hydroxylated monoclinic HfO2(001), with 7.6 bridging OH per nm², recoil ejection of H from the surface, kick along the outward normal to the H atom, which has 1 H-O bond to the surface and is outermost, 1.06 nm² cell at 0 K
functional: PBEsol on r2SCAN geometries
remark: not checked against measurements
frozen-atom removal energy (to take neutral H far away with every atom frozen): 5.31 eV